First-principles data

## F6MnNb (#2)
r2SCAN+U results
theoretical band-gap energy: 0.80 eV

## InK2Pt2 (#12)
r2SCAN results
mean atomic volume: 27.0 A^3/atom